Simulation summary

| compound | space group | method | result |
|---|---|---|---|
| Y2NiSb | Pnma | r2SCAN | 5p-projected electron count per Sb site in the occupied bands 3.9; centroid of the occupied Sb 5p PDOS (EF = 0) -3.19 eV |
| Zr₂CuAs | #11 | r2SCAN | 4p-projected electron count per As site in the occupied bands 3.8; centroid of the occupied As 4p PDOS (EF = 0) -4.12 eV |
| AlCrV₂O₆ | #146 | r²SCAN+U | 3p-projected electron count per Al site in the occupied bands 0.6; occupied Al 3p band centre relative to the VBM -6.05 eV; 3d-projected electron count per Cr site in the occupied bands 4.1; occupied Cr 3d band centre relative to the VBM -3.27 eV; 3d-projected electron count per V site in the occupied bands 3.1; occupied V 3d band centre relative to the VBM -2.48 eV |
| Co₅Zn₂GaB₂ | #127 | r2SCAN | 4p-projected electron count per Ga site in the occupied bands 2.6; centroid of the occupied Ga 4p PDOS (EF = 0) -4.12 eV; 2p-projected electron count per B site in the occupied bands 2.8; centroid of the occupied B 2p PDOS (EF = 0) -4.71 eV |
| La₅Ru₂Sb | #140 | r2SCAN | 5s-projected electron count per Sb site in the occupied bands 1.5; centroid of the occupied Sb 5s PDOS (EF = 0) -9.43 eV; 5p-projected electron count per Sb site in the occupied bands 3.7; centroid of the occupied Sb 5p PDOS (EF = 0) -2.71 eV |
| Ba₂Be₂UO₆ | #166 | r²SCAN+U | 5p-projected electron count per Ba site in the occupied bands 5.9; occupied Ba 5p band centre relative to the VBM -13.56 eV; 6d-projected electron count per U site in the occupied bands 1.5; occupied U 6d band centre relative to the VBM -5.22 eV; 5f-projected electron count per U site in the occupied bands 2.8; occupied U 5f band centre relative to the VBM -1.34 eV |
| Ni3Ga2Al | P-3m1 | r2SCAN | 3p-projected electron count per Al site in the occupied bands 2.3; centroid of the occupied Al 3p PDOS (EF = 0) -4.83 eV |
| Sr2Zn3Si | Fmmm | r2SCAN | 3d-projected electron count per Zn site in the occupied bands 10; centroid of the occupied Zn 3d PDOS (EF = 0) -7.38 eV; 3p-projected electron count per Si site in the occupied bands 4.2; centroid of the occupied Si 3p PDOS (EF = 0) -2.00 eV |
| silver orthosilicate (Ag₄SiO₄) | #86 | r2SCAN | 4d-projected electron count per Ag site in the occupied bands 9.8; occupied Ag 4d band centre relative to the VBM -2.98 eV; 3p-projected electron count per Si site in the occupied bands 0.9; occupied Si 3p band centre relative to the VBM -5.43 eV; 2p-projected electron count per O site in the occupied bands 5.1; occupied O 2p band centre relative to the VBM -4.11 eV |
| Tl₃Cu₂NiBr₉ | #164 | r²SCAN+U+rVV10 | 6s-projected electron count per Tl site in the occupied bands 2.0; centroid of the occupied Tl 6s PDOS (EF = 0) -3.37 eV; 6p-projected electron count per Tl site in the occupied bands 0.8; 3d-projected electron count per Cu site in the occupied bands 9.6; centroid of the occupied Cu 3d PDOS (EF = 0) -2.93 eV; 3d-projected electron count per Ni site in the occupied bands 8.4 |
| Sr₅Ge₂Bi₂ | #64 | r²SCAN+rVV10 | 4s-projected electron count per Ge site in the occupied bands 1.7; centroid of the occupied Ge 4s PDOS (EF = 0) -7.81 eV; 4p-projected electron count per Ge site in the occupied bands 3.6; centroid of the occupied Ge 4p PDOS (EF = 0) -1.63 eV; 6s-projected electron count per Bi site in the occupied bands 1.8; centroid of the occupied Bi 6s PDOS (EF = 0) -9.91 eV |
| Al2Si2O5(OH)4 | Cc | r²SCAN+rVV10 | 3p-projected electron count per Al site in the occupied bands 0.7; occupied Al 3p band centre relative to the VBM -3.75 eV; 1s-projected electron count per H site in the occupied bands 0.3; occupied H 1s band centre relative to the VBM -5.49 eV; 3p-projected electron count per Si site in the occupied bands 0.9; occupied Si 3p band centre relative to the VBM -5.04 eV |
| CaYAg6 | Pm-3 | r2SCAN | 4d-projected electron count per Y site in the occupied bands 2.5; centroid of the occupied Y 4d PDOS (EF = 0) -2.13 eV; 4d-projected electron count per Ag site in the occupied bands 9.8; centroid of the occupied Ag 4d PDOS (EF = 0) -4.94 eV |
| Zr₉Mo₄Ru | #194 | r2SCAN | 4d-projected electron count per Zr site in the occupied bands 3.0; centroid of the occupied Zr 4d PDOS (EF = 0) -1.64 eV; 4d-projected electron count per Mo site in the occupied bands 5.3; centroid of the occupied Mo 4d PDOS (EF = 0) -2.01 eV; 4d-projected electron count per Ru site in the occupied bands 7.5; centroid of the occupied Ru 4d PDOS (EF = 0) -2.80 eV |
| Sc₄Mg₃Co | #123 | r2SCAN | 3d-projected electron count per Sc site in the occupied bands 2.1; centroid of the occupied Sc 3d PDOS (EF = 0) -1.25 eV; 3d-projected electron count per Co site in the occupied bands 7.8; centroid of the occupied Co 3d PDOS (EF = 0) -2.16 eV |
| Sc4GaGeC2 | P-6m2 | r2SCAN | 3d-projected electron count per Sc site in the occupied bands 1.7; 4s-projected electron count per Ga site in the occupied bands 1.4; centroid of the occupied Ga 4s PDOS (EF = 0) -5.33 eV; 4p-projected electron count per Ga site in the occupied bands 2.3; centroid of the occupied Ga 4p PDOS (EF = 0) -1.47 eV; 4s-projected electron count per Ge site in the occupied bands 1.6 |
| ZrS₂Br₂ | #2 | r²SCAN+rVV10 | 4d-projected electron count per Zr site in the occupied bands 2.7; 3p-projected electron count per S site in the occupied bands 4.2; occupied S 3p band centre relative to the VBM -3.17 eV; 4p-projected electron count per Br site in the occupied bands 5.3; occupied Br 4p band centre relative to the VBM -2.57 eV |
| Ca3Ga3Ge3O14 | P321 | r2SCAN | 4p-projected electron count per Ge site in the occupied bands 1.0; centroid of the occupied Ge 4p PDOS (EF = 0) -3.71 eV; 2p-projected electron count per O site in the occupied bands 5.0; centroid of the occupied O 2p PDOS (EF = 0) -2.04 eV |
| La₅Cu₄Zn | #123 | r2SCAN | 3d-projected electron count per Zn site in the occupied bands 9.9; centroid of the occupied Zn 3d PDOS (EF = 0) -7.22 eV |
| Ba₂InWO₆ | #139 | r²SCAN+U | 5p-projected electron count per Ba site in the occupied bands 5.9; occupied Ba 5p band centre relative to the VBM -12.72 eV; 5s-projected electron count per In site in the occupied bands 0.5; occupied In 5s band centre relative to the VBM -7.85 eV; 5p-projected electron count per In site in the occupied bands 0.7; occupied In 5p band centre relative to the VBM -5.65 eV |
| Sc₈CP₃Se₃ | #166 | r2SCAN | 3d-projected electron count per Sc site in the occupied bands 1.9; centroid of the occupied Sc 3d PDOS (EF = 0) -2.88 eV; 2p-projected electron count per C site in the occupied bands 3.5; centroid of the occupied C 2p PDOS (EF = 0) -2.64 eV; 3p-projected electron count per P site in the occupied bands 4.1; centroid of the occupied P 3p PDOS (EF = 0) -3.41 eV |
| ZrRhAs | #62 | r2SCAN | 4p-projected electron count per As site in the occupied bands 3.6; centroid of the occupied As 4p PDOS (EF = 0) -4.71 eV |
| HfZrTiNi3PdAs4 | Pm | r2SCAN | 5d-projected electron count per Hf site in the occupied bands 3.1; centroid of the occupied Hf 5d PDOS (EF = 0) -3.23 eV; 4d-projected electron count per Zr site in the occupied bands 3.2; centroid of the occupied Zr 4d PDOS (EF = 0) -3.07 eV; 3d-projected electron count per Ti site in the occupied bands 3.0; centroid of the occupied Ti 3d PDOS (EF = 0) -2.37 eV |
| CsKNa₂Li₁₂Si₄O₁₆ | #87 | r2SCAN | 5p-projected electron count per Cs site in the occupied bands 5.9; occupied Cs 5p band centre relative to the VBM -6.96 eV; 3p-projected electron count per K site in the occupied bands 5.9; occupied K 3p band centre relative to the VBM -11.90 eV; 3p-projected electron count per Si site in the occupied bands 0.9; occupied Si 3p band centre relative to the VBM -3.42 eV |